Simulation summary

With DFT (r2SCAN), we obtain for Sc2Mn5 (space group P1) a volume of 17 Å³ per atom. With DFT (r2SCAN), we obtain for Mn5ZnN2 (space group Cmmm) a shear modulus of 79 GPa and a Young's modulus of 192 GPa. With QSGW, we obtain for wurtsalt ZnZrN2 (space group P3m1) a least direct gap by QSGW of 4.41 eV. Calculations on KGd4H3Br8 (space group P-6m2) with hybrid DFT (HSE06) yield a calculated band gap of 1.1 eV. With DFT (r2SCAN), we obtain for ThScNi (space group Ima2) a volume of 21 Å³ per atom. Calculations on Sr2Tc3O8 (space group Cmmm) with hybrid DFT (HSE06) yield a calculated least direct gap of 2.18 eV, a density of 6.37 g/cm³ and an energy above competing phases of 65 meV/atom. Calculations on ordered Hf0.2Ti0.8Se2 (space group P-3m1) with r²SCAN+rVV10 yield a magnetic moment of 0.0 μB per atom. With r²SCAN+rVV10, we obtain for AgCu2SbO4 (space group P2/c) a volume of 12 Å³ per atom. Calculations on TaVMn (space group Imma) with r²SCAN+rVV10 yield a calculated band gap of 0.0 eV. With DFT (r2SCAN), we obtain for BaLa3O3 (space group C2) a volume of 25 Å³ per atom. With DFT (r2SCAN), we obtain for the TcAs4 (1-20) surface (space group P-1) (remark: perhaps lowered by a distortion) a surface energy of 0.7 J/m². Calculations on InWO4 (space group Cmmm) with r²SCAN+U yield a shear modulus of 92 GPa and a Young's modulus of 241 GPa. With DFT (r2SCAN), we obtain for tantalum arsenide (space group P63/mmc) a density of 12.30 g/cm³, a cohesive energy of 5.94 eV/atom and a states at Fermi level of 0.302 per eV per atom. Calculations on LiSc2O3 (space group Cmmm) with hybrid DFT (HSE06) yield a calculated band gap of 0.0 eV. Calculations on MgCoO2 (space group P3m1) with r²SCAN+U yield a shear modulus of 41 GPa and a Young's modulus of 111 GPa. Calculations on Al2TiS4 (space group R3m) with r²SCAN+rVV10 yield a calculated band gap of 0.0 eV. Calculations on V8Cr4Ni3Si (space group Cmmm) with DFT (r2SCAN) yield a magnetic moment of 0.0 μB per atom. With DFT (r2SCAN), we obtain for Ni2C (space group R-3m) a volume of 9 Å³ per atom. With DFT (r2SCAN), we obtain for the CaCo3O6 (310) surface (space group Cmcm) a surface energy of 1.4 J/m². With r²SCAN+U, we obtain for SrNiO(BO3) (space group Pnma) a density of 4.66 g/cm³ and an energy above competing phases of 19 meV/atom. Calculations on WOSe (space group Pnma) with r²SCAN+rVV10 yield a volume of 16 Å³ per atom. With DFT (r2SCAN), we obtain for Be2SiON2 (space group Pmc21) a density of 3.17 g/cm³, an energy above competing phases of 26 meV/atom and a cohesive energy of 6.01 eV/atom. Calculations on barium oxide (space group F-43m) with r²SCANh yield a magnetic moment of 0.0 μB per atom. Calculations on the Li3YMn2Zr2N6 (0001) surface (space group P3m1) with DFT (r2SCAN) (remark: may be polar) yield a surface energy of 0.8 J/m².